Relaxed structures from a DFT study of interstitial H in MgZn7Se8 (F-43m)

They can include metastable forms and reference structures, such as a clean host or a free molecule. Learned potentials proposed many of the starting structures, and made any amorphous part.

A periodic cell (HMg4Se32Zn28, charge +1), relaxed in r2SCAN with forces of up to 0.23 eV/Å left:
65
Lattice="0 11.4043 0 -11.4043 0 0 0 0 11.4043" pbc="T T T"
Se -9.687 1.255 1.231
Se -4.299 1.429 1.429
Se -1.475 4.319 1.386
Se -9.985 7.154 1.425
Se -4.248 7.17 1.449
Se -7.088 9.937 1.408
Se -7.161 4.26 1.457
Se -1.472 9.94 1.472
H -10.42 2.159 2.156
Zn -8.565 5.732 2.82
Zn -2.904 11.378 2.83
Zn -5.714 2.861 2.857
Zn -2.895 5.74 2.859
Zn -5.692 8.523 2.87
Zn -0.022 8.547 2.869
Zn -8.44 11.282 2.928
Zn -0.456 3.223 3.234
Se -7.17 1.468 4.247
Se -9.946 4.244 4.237
Se -1.483 1.378 4.319
Se -4.281 4.279 4.276
Se -7.139 7.114 4.271
Se -1.466 7.153 4.251
Se -4.248 9.93 4.255
Se -9.981 9.969 4.284
Mg -5.7 0.002 5.698
Zn -8.57 2.821 5.732
Zn -2.895 2.858 5.742
Mg -11.39 5.734 5.724
Zn -5.715 5.7 5.704
Zn -8.54 8.542 5.711
Zn -2.858 8.539 5.72
Zn -11.381 11.387 5.74
Se -9.988 1.427 7.149
Se -7.14 4.273 7.112
Se -1.458 4.254 7.143
Se -4.282 7.117 7.122
Se -7.15 9.941 7.148
Se -1.423 9.972 7.13
Se -4.25 1.45 7.167
Se -9.933 7.172 7.165
Zn -5.69 2.869 8.526
Zn -0.021 2.869 8.547
Zn -8.539 5.715 8.537
Zn -2.851 5.705 8.544
Zn -5.696 8.547 8.54
Zn -8.542 11.384 8.534
Zn -2.856 11.395 8.548
Zn -0.001 8.539 8.551
Se -7.087 1.41 9.933
Se -1.476 1.478 9.935
Se -4.245 4.25 9.932
Se -7.151 7.159 9.931
Se -9.932 9.935 9.933
Se -9.98 4.295 9.959
Se -1.422 7.123 9.975
Se -4.264 9.966 9.967
Zn -8.431 2.945 11.271
Mg -0.087 11.332 11.325
Zn -2.9 2.827 11.39
Zn -11.376 5.735 11.398
Mg -5.695 5.711 11.394
Zn -8.542 8.534 11.385
Zn -2.85 8.543 11.399
Zn -5.681 11.385 11.389

A periodic cell (HMg4Se32Zn28, charge -1), relaxed in r2SCAN with forces of up to 0.18 eV/Å left:
65
Lattice="0 11.4043 0 -11.4043 0 0 0 0 11.4043" pbc="T T T"
Zn -2.889 2.874 0.008
Zn -0.026 5.701 0.023
Zn -8.519 8.504 0.011
Zn -2.87 8.585 0.018
Zn -5.737 11.374 0.006
Mg -5.542 5.494 0.226
Se -4.246 1.337 1.376
Se -7.401 4.281 1.443
H -4.485 4.333 1.383
Se -1.426 4.285 1.443
Se -10.023 7.161 1.438
Se -10 1.437 1.486
Se -4.243 7.267 1.512
Se -7.17 9.994 1.45
Se -1.461 9.959 1.476
Zn -5.33 3.324 2.39
Zn -8.519 0.087 2.922
Zn -0.03 2.859 2.872
Zn -8.654 5.732 2.902
Zn -2.888 5.718 2.854
Zn -5.739 8.596 2.888
Zn -0.007 8.591 2.882
Zn -2.874 11.385 2.876
Se -7.067 1.592 4.136
Se -1.454 1.425 4.299
Se -9.998 4.244 4.289
Se -7.161 7.137 4.296
Se -1.456 7.198 4.269
Se -9.971 10.015 4.3
Se -4.269 9.963 4.289
Se -4.249 4.342 4.377
Zn -8.515 2.812 5.64
Zn -0.014 0.013 5.728
Mg -5.785 0.062 5.658
Zn -2.881 2.846 5.736
Zn -5.737 5.713 5.743
Mg -0.01 5.735 5.737
Zn -8.571 8.573 5.736
Zn -2.872 8.564 5.73
Se -9.962 1.431 7.12
Se -7.17 4.28 7.137
Se -4.303 7.152 7.143
Se -4.271 1.433 7.162
Se -1.469 4.253 7.16
Se -9.931 7.168 7.211
Se -7.161 9.954 7.183
Se -1.434 9.987 7.153
Zn -5.739 2.839 8.526
Zn -0.017 2.846 8.524
Zn -2.877 5.71 8.532
Zn -2.876 0.005 8.577
Zn -8.52 5.72 8.63
Zn -5.743 8.522 8.604
Zn -0.02 8.548 8.582
Zn -8.577 11.394 8.573
Se -1.454 1.462 9.935
Se -4.242 4.212 9.857
Se -7.158 1.431 9.993
Se -10.028 4.282 9.961
Se -1.459 7.131 9.992
Se -9.937 9.915 9.968
Se -4.298 9.975 9.976
Se -7.068 7.076 10.056
Zn -8.657 2.823 11.398
Mg -0.012 11.394 11.398

A periodic cell (HMg4Se32Zn28, atomic moments summing to 0.6 μB), relaxed in r2SCAN:
65
Lattice="0 11.4043 0 -11.4043 0 0 0 0 11.4043" pbc="T T T"
Zn -2.857 2.851 0.006
Mg -5.696 5.68 0.043
Zn -0.02 5.709 0.019
Zn -8.555 8.556 0.002
Zn -2.865 8.562 0.02
Zn -5.721 11.388 -0.001
Se -4.251 1.375 1.407
Se -7.297 4.292 1.43
Se -1.442 4.285 1.441
Se -9.999 7.158 1.429
Se -7.141 9.986 1.44
Se -9.973 1.458 1.475
Se -4.254 7.179 1.48
Se -1.46 9.959 1.463
H -4.747 4.094 1.616
Zn -5.614 2.992 2.728
Zn -8.526 0.05 2.866
Zn -0.021 2.861 2.866
Zn -8.615 5.745 2.893
Zn -2.863 5.718 2.874
Zn -11.403 8.589 2.867
Zn -5.717 8.564 2.87
Zn -2.852 11.385 2.88
Se -7.084 1.559 4.163
Se -1.44 1.435 4.292
Se -9.971 4.251 4.266
Se -4.255 4.315 4.347
Se -7.142 7.141 4.295
Se -1.453 7.187 4.252
Se -9.961 10.016 4.278
Se -4.259 9.951 4.268
Zn -11.403 0.015 5.713
Mg -5.72 0.052 5.673
Zn -2.854 2.849 5.745
Zn -8.522 2.859 5.672
Zn -5.719 5.726 5.742
Mg -0.01 5.727 5.718
Zn -8.564 8.577 5.72
Zn -2.853 8.564 5.718
Se -9.958 1.449 7.113
Se -7.14 4.286 7.143
Se -4.277 7.15 7.146
Se -7.154 9.979 7.149
Se -1.425 9.994 7.136
Se -4.26 1.458 7.178
Se -1.461 4.264 7.171
Se -9.948 7.179 7.175
Zn -11.401 2.861 8.539
Zn -8.563 0.005 8.551
Zn -2.854 0.009 8.566
Zn -5.717 2.857 8.567
Zn -8.557 5.722 8.573
Zn -2.865 5.709 8.571
Zn -5.717 8.573 8.558
Zn -0.012 8.561 8.569
Se -1.45 1.472 9.941
Se -9.946 9.953 9.949
Se -7.143 1.431 9.988
Se -4.252 4.244 9.951
Se -10 4.296 9.972
Se -1.438 7.141 9.991
Se -7.146 7.166 9.962
Se -4.277 9.985 9.981
Mg -0.009 0.005 11.402
Zn -8.618 2.829 11.383

A periodic cell (HMg4Se32Zn28, charge +1), relaxed in r2SCAN with forces of up to 0.29 eV/Å left:
65
Lattice="0 11.4043 0 -11.4043 0 0 0 0 11.4043" pbc="T T T"
Zn -8.524 2.808 0.031
Zn -2.88 2.846 0.044
Zn -11.39 5.733 0.04
Mg -5.678 5.695 0.001
Zn -8.522 8.531 0.004
Zn -2.828 8.537 0.004
Mg -11.36 11.394 0.013
Se -4.264 1.399 1.434
Se -7.134 4.227 1.45
Se -1.402 4.263 1.422
Se -9.942 7.121 1.428
Se -1.431 9.938 1.442
Se -7.096 9.96 1.416
Se -9.924 1.445 1.471
Se -4.214 7.145 1.454
Zn -11.385 2.837 2.847
Zn -5.674 2.841 2.842
Zn -8.52 5.685 2.842
Zn -2.83 5.688 2.847
Zn -11.401 8.52 2.821
Zn -5.671 8.533 2.842
Zn -8.523 11.377 2.832
Zn -2.827 11.378 2.841
Se -7.127 1.435 4.223
Se -9.934 4.244 4.231
Se -1.439 7.146 4.232
Se -9.937 9.92 4.227
Se -4.213 9.928 4.23
Se -1.408 1.417 4.27
Se -4.249 4.261 4.268
Se -7.096 7.107 4.26
Zn -8.445 2.935 5.613
Zn -0.047 11.266 5.577
Zn -2.866 2.811 5.692
Mg -11.363 5.723 5.69
Zn -5.673 5.689 5.686
Zn -8.517 8.519 5.686
Zn -2.83 8.534 5.686
Mg -5.662 11.388 5.683
Se -9.74 1.178 6.899
Se -7.096 4.278 7.135
Se -1.478 4.283 7.125
Se -4.26 7.127 7.108
Se -7.095 9.896 7.132
Se -1.407 9.959 7.127
Se -4.238 1.452 7.163
Se -9.921 7.167 7.155
H -10.687 1.89 7.809
Zn -8.524 5.729 8.526
Zn -2.864 11.38 8.521
Zn -5.68 2.843 8.567
Zn -2.877 5.737 8.554
Zn -11.384 8.533 8.554
Zn -5.665 8.523 8.557
Zn -8.425 11.266 8.622
Zn -0.391 3.282 8.976
Se -4.22 4.237 9.944
Se -7.135 7.149 9.943
Se -7.105 1.415 9.979
Se -1.481 1.426 9.978
Se -9.924 4.312 10.015
Se -1.405 7.118 9.974
Se -9.928 9.923 9.95
Se -4.246 9.963 9.973
Zn -5.674 11.379 11.402

A periodic cell (HMg4Se32Zn28, charge +1), relaxed in r2SCAN with forces of up to 0.29 eV/Å left:
65
Lattice="0 11.4043 0 -11.4043 0 0 0 0 11.4043" pbc="T T T"
Se -9.936 1.485 1.439
Se -4.312 1.464 1.377
Se -7.147 4.266 1.444
Se -1.426 4.307 1.403
Se -9.974 7.15 1.408
Se -4.247 7.184 1.444
Se -1.427 9.922 1.399
Se -7.132 9.995 1.41
Zn -3.275 10.991 2.426
Zn -8.555 0.017 2.829
Zn -11.273 3.014 2.758
Zn -8.529 5.74 2.823
Zn -2.87 5.716 2.831
Zn -5.749 8.527 2.832
Zn -5.738 2.873 2.871
Zn -11.403 8.526 2.862
H -2.119 0.964 3.56
Se -7.181 1.473 4.231
Se -1.469 7.158 4.226
Se -9.977 9.987 4.246
Se -9.894 4.311 4.256
Se -4.286 4.299 4.26
Se -7.14 7.146 4.277
Se -4.289 9.91 4.27
Se -1.198 1.702 4.472
Mg -5.721 0.045 5.693
Zn -8.53 2.878 5.71
Mg -11.389 5.748 5.698
Zn -5.715 5.726 5.697
Zn -2.831 8.522 5.708
Zn -8.553 8.58 5.701
Zn -2.913 2.991 5.814
Zn -11.32 11.339 5.771
Se -9.961 1.46 7.13
Se -7.119 4.303 7.128
Se -4.285 7.146 7.123
Se -7.158 9.976 7.143
Se -1.438 9.991 7.117
Se -4.25 1.483 7.154
Se -1.432 4.314 7.19
Se -9.936 7.196 7.158
Zn -8.548 0.014 8.544
Zn -2.864 0.017 8.541
Zn -8.55 5.731 8.546
Zn -11.393 8.579 8.546
Zn -5.721 8.574 8.538
Zn -11.39 2.881 8.559
Zn -5.702 2.88 8.557
Zn -2.867 5.737 8.568
Se -1.458 1.475 9.911
Se -4.237 4.258 9.947
Se -7.161 7.185 9.935
Se -9.945 9.976 9.935
Se -7.137 1.455 9.954
Se -9.965 4.303 9.97
Se -1.413 7.148 9.953
Se -4.28 9.993 9.96
Zn -2.859 8.528 11.349
Mg -11.398 0.049 11.37
Zn -5.747 0.008 11.35
Zn -8.54 2.882 11.39
Zn -2.818 2.865 11.367
Zn -11.395 5.729 11.381
Mg -5.701 5.726 11.385
Zn -8.56 8.573 11.381

A periodic cell (HMg4Se32Zn28, charge -1), relaxed in r2SCAN:
65
Lattice="0 11.4043 0 -11.4043 0 0 0 0 11.4043" pbc="T T T"
Zn -2.873 2.882 0.007
Zn -0.002 5.731 0.005
Zn -8.525 2.936 0.067
Mg -5.779 5.686 0.06
Se -4.236 1.384 1.385
Se -9.981 1.498 1.436
Se -1.428 4.302 1.43
Se -9.951 7.128 1.425
Se -1.417 9.89 1.418
Se -7.142 9.998 1.44
Se -4.264 7.176 1.45
Se -7.084 4.161 1.56
Zn -8.64 0.002 2.819
Zn -8.511 5.647 2.815
Zn -2.838 5.753 2.843
Zn -2.815 11.352 2.816
Zn -0.001 2.879 2.876
Zn -11.381 8.528 2.864
Zn -5.727 8.539 2.873
Zn -5.348 2.457 3.304
Se -1.39 1.393 4.245
Se -4.221 9.904 4.216
Se -7.361 1.459 4.269
Se -9.981 4.303 4.259
Se -4.279 4.446 4.303
Se -7.172 7.149 4.286
Se -1.452 7.187 4.265
Se -10.001 9.983 4.292
H -4.4 1.523 4.436
Mg -5.544 0.226 5.542
Zn -3.148 2.602 5.499
Zn 0.001 0.021 5.729
Zn -8.633 2.905 5.737
Zn -5.739 5.771 5.735
Zn -8.525 8.617 5.73
Zn -2.872 8.555 5.729
Mg -0.052 5.699 5.764
Se -1.538 4.169 7.102
Se -7.143 4.303 7.146
Se -1.436 10.001 7.148
Se -7.07 10.053 7.071
Se -9.998 1.445 7.161
Se -9.939 7.195 7.16
Se -4.286 7.153 7.166
Se -4.266 1.461 7.351
Zn -8.507 0.01 8.511
Zn -0.04 2.906 8.537
Zn -2.831 5.659 8.517
Zn -5.732 8.616 8.526
Zn -2.824 0.002 8.64
Zn -5.739 2.894 8.635
Zn -8.57 5.734 8.576
Zn -11.397 8.576 8.562
Se -7.159 7.197 9.944
Se -9.917 9.973 9.918
Se -7.169 1.45 10.008
Se -1.439 1.497 9.981
Se -9.988 4.299 9.988
Se -4.26 4.299 9.98
Se -1.424 7.127 9.951
Se -4.293 9.98 10.001
Mg -11.39 0.003 11.39
Zn -5.732 0.02 11.403
Zn -2.867 8.526 11.386
Zn -8.56 8.578 11.402

A periodic cell (HMg4Se32Zn28, charge -1), relaxed in r2SCAN with forces of up to 0.11 eV/Å left:
65
Lattice="0 11.4043 0 -11.4043 0 0 0 0 11.4043" pbc="T T T"
Zn -8.548 2.794 0.032
Zn -11.4 5.65 0.031
Mg -5.665 5.659 0.025
Zn -8.536 8.524 0.037
Zn -2.826 8.507 0.017
Zn -5.675 11.352 0.016
Se -9.936 1.366 1.442
Se -4.247 1.37 1.427
Se -7.118 4.18 1.449
Se -1.439 4.217 1.415
Se -9.963 7.091 1.422
Se -4.197 7.112 1.49
Se -7.098 9.942 1.452
Se -1.414 9.883 1.462
Zn -0.02 2.752 2.795
Zn -8.515 5.656 2.804
Zn -2.832 11.326 2.837
Zn -8.486 0.006 2.903
Zn -5.743 2.724 2.886
Zn -2.802 5.653 2.904
Zn -5.673 8.505 2.865
Zn 0.001 8.453 2.889
Se -9.966 4.202 4.076
Se -4.288 4.215 4.246
Se -9.953 9.912 4.246
Se -1.421 1.355 4.271
Se -7.236 1.498 4.322
Se -1.367 7.032 4.331
Se -7.117 7.075 4.268
Se -4.21 9.884 4.256
Mg -5.74 11.385 5.633
Zn -2.914 2.757 5.672
Zn -5.681 5.646 5.691
Zn -8.537 8.518 5.707
Zn -2.814 8.454 5.697
Zn -0.004 11.289 5.674
Mg -11.25 5.464 5.858
Zn -9.002 3.224 6.101
H -10.138 4.133 7.033
Se -9.97 1.209 7.127
Se -1.626 4.198 7.136
Se -4.28 7.089 7.129
Se -1.434 9.913 7.132
Se -4.256 1.361 7.156
Se -7.057 4.273 7.19
Se -9.907 7.166 7.195
Se -7.114 9.888 7.154
Zn -11.183 3.041 8.284
Zn -2.792 0 8.584
Zn -5.679 2.763 8.563
Zn -8.513 5.702 8.597
Zn -2.905 5.66 8.582
Zn -11.4 8.515 8.567
Zn -5.667 8.525 8.562
Zn -8.52 11.294 8.571
Se -1.364 1.506 9.858
Se -7.123 1.357 9.99
Se -4.25 4.173 9.97
Se -9.926 4.271 10.038
Se -1.421 7.067 9.982
Se -7.109 7.16 9.993
Se -9.935 9.882 9.973
Se -4.23 9.948 9.987
Zn -2.809 2.755 11.364
Mg -0.025 11.385 11.353

A periodic cell (HMg4Se32Zn28, atomic moments summing to 0.6 μB), relaxed in r2SCAN with forces of up to 0.22 eV/Å left:
65
Lattice="0 11.4043 0 -11.4043 0 0 0 0 11.4043" pbc="T T T"
Zn -8.556 2.831 0.025
Zn -2.876 2.855 0.034
Mg -5.696 5.71 0.006
Zn -0.006 5.736 0.045
Zn -2.828 8.561 0.02
Se -4.258 1.4 1.425
Se -1.413 4.267 1.443
Se -9.948 7.118 1.434
Se -7.099 9.954 1.411
Se -9.934 1.439 1.472
Se -7.145 4.234 1.45
Se -4.212 7.148 1.463
Se -1.426 9.951 1.453
Zn -5.657 2.858 2.811
Zn -11.394 8.52 2.819
Zn -8.526 11.373 2.837
Zn -11.391 2.828 2.864
Zn -8.536 5.675 2.856
Zn -2.832 5.689 2.874
Zn -5.677 8.529 2.85
Zn -2.826 11.386 2.854
Se -7.075 1.435 4.159
Se -1.432 7.152 4.24
Se -9.944 9.904 4.215
Se -4.21 9.921 4.236
Se -1.417 1.418 4.291
Se -9.928 4.223 4.251
Se -4.258 4.258 4.277
Se -7.1 7.098 4.269
Zn -8.441 2.838 5.6
Zn -0.004 11.297 5.604
Zn -2.857 2.831 5.73
Mg -11.388 5.69 5.712
Zn -5.69 5.67 5.71
Zn -8.525 8.521 5.694
Zn -2.824 8.531 5.705
Mg -5.678 11.387 5.683
Se -9.632 1.073 6.798
Se -7.124 4.249 7.131
Se -4.273 7.125 7.113
Se -7.082 9.873 7.139
Se -1.401 9.969 7.128
Se -4.245 1.441 7.172
Se -1.533 4.315 7.155
Se -9.923 7.148 7.163
H -10.609 2.225 7.785
Zn -5.694 2.832 8.572
Zn -8.558 5.676 8.566
Zn -2.891 5.738 8.571
Zn -11.385 8.53 8.558
Zn -5.665 8.519 8.56
Zn -8.442 11.292 8.572
Zn -2.838 11.398 8.553
Zn -0.188 3.084 8.746
Se -7.148 7.146 9.932
Se -9.923 9.93 9.944
Se -7.125 1.41 9.988
Se -1.501 1.464 9.987
Se -4.247 4.243 9.955
Se -1.423 7.134 9.986
Se -4.25 9.963 9.974
Se -9.965 4.335 10.069
Mg -11.385 0.009 11.386
Zn -8.532 8.527 11.401
Zn -5.679 11.382 11.397

A periodic cell (HMg4Se32Zn28, charge +1), relaxed in r2SCAN with forces of up to 0.17 eV/Å left:
65
Lattice="0 11.4043 0 -11.4043 0 0 0 0 11.4043" pbc="T T T"
Zn -2.848 2.824 0.001
Se -4.282 1.425 1.426
Se -9.95 1.469 1.447
Se -7.155 4.231 1.45
Se -1.432 4.27 1.418
Se -10.014 7.138 1.388
Se -4.226 7.157 1.448
Se -7.144 10.005 1.391
Se -1.465 9.951 1.437
Zn -8.667 5.618 2.739
Zn -5.614 8.66 2.743
Zn -8.575 0.014 2.833
Zn -2.842 0.003 2.83
Zn -5.733 2.815 2.849
Zn -0.015 2.838 2.839
Zn -2.815 5.724 2.842
Zn -0.025 8.566 2.83
Se -7.357 7.361 4.051
Se -7.162 1.434 4.241
Se -9.952 4.225 4.242
Se -4.23 4.236 4.246
Se -1.437 7.158 4.24
Se -4.225 9.952 4.243
Se -1.423 1.417 4.265
Se -10.022 10.018 4.256
H -6.579 6.464 4.946
Mg -5.688 0 5.706
Zn -0.025 0.017 5.719
Zn -8.558 2.814 5.674
Zn -2.811 2.807 5.713
Mg -11.4 5.692 5.706
Zn -2.818 8.551 5.674
Zn -8.676 8.671 5.775
Zn -5.278 5.286 6.107
Se -9.974 1.426 7.123
Se -1.431 9.975 7.124
Se -4.234 1.454 7.169
Se -7.148 4.24 7.16
Se -1.451 4.234 7.165
Se -4.232 7.148 7.163
Se -9.946 7.153 7.168
Se -7.149 9.943 7.159
Zn -0.009 8.555 8.549
Zn -8.561 11.396 8.543
Zn -5.696 2.807 8.594
Zn -0.003 2.828 8.56
Zn -8.563 5.721 8.591
Zn -2.808 5.684 8.595
Zn -5.733 8.55 8.585
Zn -2.851 11.385 8.563
Se -1.463 1.446 9.941
Se -4.234 4.231 9.946
Se -9.952 9.947 9.927
Se -7.138 1.409 9.976
Se -9.98 4.268 9.971
Se -1.416 7.134 9.977
Se -7.16 7.155 9.964
Se -4.283 9.971 9.971
Mg -11.399 0.002 11.395
Zn -5.689 0.01 11.385
Zn -8.556 2.839 11.393
Mg -5.689 5.692 11.402
Zn -0.022 5.683 11.383
Zn -8.575 8.56 11.382
Zn -2.848 8.559 11.384

A periodic cell (HMg4Se32Zn28, charge +1), relaxed in r2SCAN with forces of up to 0.11 eV/Å left:
65
Lattice="0 11.4043 0 -11.4043 0 0 0 0 11.4043" pbc="T T T"
Zn -8.533 2.814 0.03
Zn -2.884 2.844 0.044
Zn -11.397 5.735 0.041
Zn -8.523 8.529 0
Zn -2.829 8.533 0.012
Mg -11.362 11.392 0.012
Zn -5.674 11.373 0
Se -4.263 1.396 1.432
Se -7.138 4.23 1.446
Se -1.399 4.255 1.422
Se -9.946 7.121 1.427
Se -1.433 9.937 1.446
Se -7.098 9.955 1.417
Se -9.923 1.443 1.47
Se -4.213 7.139 1.459
Zn -5.671 2.845 2.828
Zn -8.523 5.685 2.839
Zn -2.825 5.678 2.85
Zn -11.398 8.522 2.824
Zn -5.673 8.525 2.847
Zn -8.523 11.375 2.833
Zn -2.826 11.376 2.845
Zn -11.383 2.826 2.851
Se -7.116 1.436 4.209
Se -9.933 4.24 4.229
Se -1.436 7.144 4.232
Se -9.942 9.928 4.236
Se -4.212 9.924 4.231
Se -1.412 1.418 4.277
Se -4.254 4.26 4.266
Se -7.1 7.104 4.265
Zn -8.433 2.93 5.596
Zn -0.057 11.27 5.59
Zn -2.868 2.817 5.695
Mg -11.363 5.718 5.692
Zn -5.677 5.683 5.689
Zn -8.52 8.52 5.689
Zn -2.829 8.528 5.686
Mg -5.662 11.387 5.683
Se -9.736 1.194 6.895
Se -7.098 4.269 7.134
Se -1.477 4.277 7.132
Se -4.266 7.126 7.106
Se -7.103 9.903 7.136
Se -1.408 9.954 7.132
Se -4.235 1.45 7.164
Se -9.923 7.165 7.157
H -10.609 1.996 7.785
Zn -8.527 5.722 8.523
Zn -2.866 11.373 8.523
Zn -5.678 2.836 8.569
Zn -2.882 5.738 8.551
Zn -11.382 8.529 8.561
Zn -5.669 8.524 8.557
Zn -8.423 11.285 8.621
Zn -0.396 3.267 8.978
Se -4.22 4.236 9.942
Se -7.14 7.146 9.937
Se -9.924 9.928 9.946
Se -7.105 1.416 9.986
Se -1.485 1.423 9.978
Se -9.934 4.311 10.013
Se -1.41 7.117 9.974
Se -4.248 9.957 9.976
Mg -5.68 5.697 11.401

A periodic cell (HMg4Se32Zn28, charge -1), relaxed in r2SCAN with forces of up to 0.15 eV/Å left:
65
Lattice="0 11.4043 0 -11.4043 0 0 0 0 11.4043" pbc="T T T"
Se -4.27 1.409 1.374
Se -9.998 1.454 1.399
Se -7.19 4.262 1.399
Se -1.429 4.272 1.418
Se -10.002 7.106 1.408
Se -7.145 9.942 1.376
Se -1.5 9.945 1.446
Se -4.269 7.183 1.459
Zn -8.609 11.37 2.749
Zn -5.702 2.874 2.751
Zn -2.876 5.699 2.825
Zn -0.035 8.536 2.82
Zn -11.36 2.89 2.879
Zn -8.639 5.613 2.871
Zn -5.716 8.591 2.883
Zn -2.921 11.375 2.876
Se -7.163 1.427 4.009
Se -1.438 1.414 4.221
Se -4.295 4.264 4.244
Se -7.154 7.099 4.219
Se -1.493 7.162 4.224
Se -9.991 9.956 4.234
Se -9.867 4.126 4.306
Se -4.353 10.025 4.322
Mg -11.378 5.645 5.595
Zn -0.045 11.371 5.647
Zn -2.828 2.842 5.665
Zn -5.725 5.706 5.667
Zn -8.589 8.481 5.66
Zn -2.909 8.58 5.663
Mg -5.922 0.187 5.84
Zn -8.09 2.339 6.094
H -7.105 1.304 6.945
Se -10.104 1.37 7.123
Se -7.092 4.331 7.149
Se -1.46 4.262 7.116
Se -9.993 7.123 7.121
Se -4.273 7.11 7.094
Se -7.19 9.808 7.124
Se -1.441 9.95 7.094
Se -4.167 1.476 7.156
Zn -8.485 0.03 8.422
Zn -5.686 2.836 8.526
Zn -0.04 2.855 8.519
Zn -8.583 5.701 8.522
Zn -2.855 5.687 8.52
Zn -11.402 8.546 8.524
Zn -5.715 8.501 8.523
Zn -2.841 11.378 8.525
Se -1.464 1.443 9.918
Se -4.222 4.247 9.947
Se -10 4.267 9.944
Se -7.185 7.142 9.925
Se -9.932 9.942 9.892
Se -4.294 9.958 9.936
Se -7.126 1.422 9.968
Se -1.438 7.13 9.95
Zn -8.568 2.827 11.375
Zn -2.833 2.834 11.383
Mg -5.704 5.713 11.381
Zn -0.024 5.69 11.38
Zn -8.593 8.53 11.368
Zn -2.876 8.544 11.382
Zn -5.723 11.385 11.376
Mg -0.016 11.363 11.358

A periodic cell (HMg4Se32Zn28, charge -1), relaxed in r2SCAN:
65
Lattice="0 11.4043 0 -11.4043 0 0 0 0 11.4043" pbc="T T T"
Mg -0.022 0.031 0.038
Zn -8.581 2.787 0.04
Zn -2.899 2.898 0.047
Zn -2.797 8.58 0.045
Zn -5.685 0.014 0.051
Zn -0.024 5.69 0.051
Mg -5.853 5.854 0.242
Se -10.03 7.174 1.42
Se -7.177 10.038 1.427
Se -9.964 1.44 1.527
Se -4.242 1.409 1.482
Se -7.126 4.063 1.492
Se -1.408 4.25 1.486
Se -4.072 7.134 1.502
Se -1.439 9.978 1.518
H -7.001 6.978 1.591
Zn -8.188 5.992 2.592
Zn -6.024 8.171 2.564
Zn -8.55 0.017 2.931
Zn -5.667 2.783 2.942
Zn -2.787 5.67 2.95
Zn -0.023 8.544 2.904
Zn -11.346 2.888 2.951
Zn -2.882 11.354 2.958
Se -9.838 4.346 4.175
Se -4.322 9.857 4.197
Se -7.151 1.443 4.337
Se -1.421 1.437 4.317
Se -1.432 7.157 4.335
Se -9.985 9.978 4.336
Se -4.262 4.266 4.35
Se -7.115 7.135 4.512
Zn -0.011 0.02 5.749
Zn -8.587 2.916 5.683
Mg -11.337 5.657 5.713
Zn -2.903 8.588 5.694
Mg -5.639 11.359 5.719
Zn -2.825 2.84 5.774
Zn -5.672 5.676 5.827
Zn -8.574 8.584 5.816
Se -9.981 1.469 7.149
Se -4.257 1.48 7.219
Se -7.132 4.254 7.195
Se -1.457 4.273 7.213
Se -4.245 7.136 7.197
Se -9.968 7.16 7.226
Se -7.148 9.981 7.222
Se -1.453 9.996 7.154
Zn -8.558 0.035 8.575
Zn -2.862 0.02 8.595
Zn -0.012 2.867 8.594
Zn -8.56 5.695 8.592
Zn -2.881 5.685 8.649
Zn -5.698 8.554 8.59
Zn -0.036 8.56 8.581
Zn -5.692 2.883 8.653
Se -7.191 7.191 9.944
Se -9.989 9.995 9.938
Se -7.123 1.415 10.014
Se -1.489 1.498 9.99
Se -9.978 4.268 10.035
Se -1.418 7.13 10.014
Se -4.261 9.98 10.03
Se -4.327 4.33 10.073
Zn -8.594 8.594 11.399

A periodic cell (HMg4Se32Zn28, charge +1), relaxed in r2SCAN with forces of up to 0.22 eV/Å left:
65
Lattice="0 11.4043 0 -11.4043 0 0 0 0 11.4043" pbc="T T T"
Se -7.396 4.463 1.262
Se -4.203 1.412 1.382
Se -1.382 4.299 1.415
Se -10.004 7.2 1.399
Se -7.097 9.99 1.419
Se -1.425 9.964 1.449
Se -9.924 1.479 1.462
Se -4.201 7.196 1.476
H -6.844 3.476 2.232
Zn -2.776 5.74 2.825
Zn -8.524 11.4 2.819
Zn -11.382 2.875 2.858
Zn -8.665 5.863 2.923
Zn -11.395 8.599 2.872
Zn -5.673 8.58 2.859
Zn -2.797 11.378 2.858
Zn -5.236 2.513 3.217
Se -7.138 1.487 4.24
Se -9.919 4.268 4.248
Se -4.226 9.972 4.249
Se -1.404 1.451 4.27
Se -4.2 4.347 4.308
Se -7.102 7.16 4.277
Se -1.432 7.194 4.25
Se -9.941 10.017 4.273
Zn -11.376 0.028 5.7
Zn -8.525 2.906 5.731
Zn -2.794 2.871 5.738
Mg -11.378 5.737 5.707
Zn -5.706 5.739 5.734
Zn -8.532 8.586 5.709
Zn -2.827 8.582 5.71
Mg -5.692 11.399 5.731
Se -9.943 1.456 7.113
Se -7.097 4.304 7.14
Se -4.258 7.159 7.126
Se -1.396 10.01 7.119
Se -4.224 1.483 7.151
Se -1.433 4.283 7.158
Se -9.918 7.195 7.157
Se -7.144 9.956 7.178
Zn -8.533 0.025 8.545
Zn -2.828 0.02 8.541
Zn -11.4 2.866 8.518
Zn -5.671 2.869 8.55
Zn -8.531 5.739 8.542
Zn -2.829 5.736 8.544
Zn -11.378 8.586 8.547
Zn -5.678 8.573 8.567
Se -1.424 1.473 9.925
Se -4.197 4.247 9.933
Se -10.001 4.324 9.922
Se -9.915 9.975 9.935
Se -7.106 1.456 9.969
Se -7.139 7.172 9.958
Se -1.414 7.169 9.961
Se -4.252 10.008 9.973
Zn -8.671 2.807 11.272
Mg -11.378 0.017 11.394
Zn -2.777 2.885 11.379
Zn -0.003 5.74 11.378
Mg -5.576 5.77 11.356
Zn -8.533 8.587 11.391
Zn -2.826 8.586 11.399
Zn -5.712 11.4 11.381
